Computed values

P (space group R-3m, no. 166), C2/m symmetry prior to optimization by r²SCAN+D4 → DOS within ~0.2 eV of E_F 0.125 states/eV per atom, energy difference ΔE with respect to the R-3m phase 0.00 meV atom⁻¹
BaLaTi₂O₆ (space group P4/mmm, no. 123), 15 GPa by GGA-PBEsol → DOS within ~0.2 eV of E_F 0.236 states/eV per atom
LuFeGe2 (space group Cmcm) by vdW-DF2 → DOS within ~0.2 eV of E_F 0.806 states/eV per atom
AuHO (space group P-1, no. 2) by rev-vdW-DF2 → DOS within ~0.2 eV of E_F 0.450 states/eV per atom, G_Hill 19.34 GPa, Young's modulus (Voigt–Reuss–Hill average) 51.31 GPa, Poisson's ratio from the Hill-averaged bulk and shear moduli 0.327
Ge2SnC2 (space group Imm2) by DFT-LDA → DOS within ~0.2 eV of E_F 0.198 states/eV per atom
PdB (space group I4₁/amd, no. 141) by r²SCAN-L → DOS within ~0.2 eV of E_F 0.287 states/eV per atom
AgAuGaBO4 (space group I-4) by r2SCAN meta-GGA → DOS within ~0.2 eV of E_F 0.312 states/eV per atom
InBi (space group I4/m, no. 87) by r2SCAN meta-GGA → DOS within ~0.2 eV of E_F 0.491 states/eV per atom
MgZnSSe (space group P2/m), at 6 GPa by vdW-DF-cx → DOS within ~0.2 eV of E_F 0.169 states/eV per atom
Hf₃FeRh₂ (space group P4/mmm, no. 123) by WC → DOS within ~0.2 eV of E_F 0.809 states/eV per atom, spin polarization ratio near the Fermi energy 13.23 %, maximum spin magnetic moment on a single atom 1.017 μB
Mg₂TaS₃ (space group P-3m1, no. 164) by DFT-LDA → DOS within ~0.2 eV of E_F 0.255 states/eV per atom
NiPtSi₂ (space group Pmn2₁, no. 31) by SCAN → DOS within ~0.2 eV of E_F 0.251 states/eV per atom